First-principles data

InAlP2 (No. 39), Sn-for-In substitution (site 1 of 2), 1 in 8 by r2SCAN+rVV10+SOC (remark: doubtful) → energy of substitution 1.42 eV
SrB2S4 (No. 9), Bi-for-S substitution (site 2 of 4), 1 in 24 by DFT (LDA) (remark: doubtful: it includes the strain energy of another functional's geometry) → energy of substitution 3.98 eV